Calculated properties

DFT-r2SCAN predicts that the (11-20) facet of RuRh2Pd (R-3m) (9.4 Å film) has a nearest-neighbor distance averaged over all atoms of 2.596 Å, a slab thickness d between the centres of the outermost atoms of 8.162 Å and a min. internuclear distance of 2.509 Å.

DFT-PBEsol predicts that the (110) facet of CoPt2 (I4_1/amd) (4.0 Å film) has a nearest-neighbor distance averaged over all atoms of 2.515 Å, a slab thickness d between the centres of the outermost atoms of 2.623 Å and a min. internuclear distance of 2.429 Å.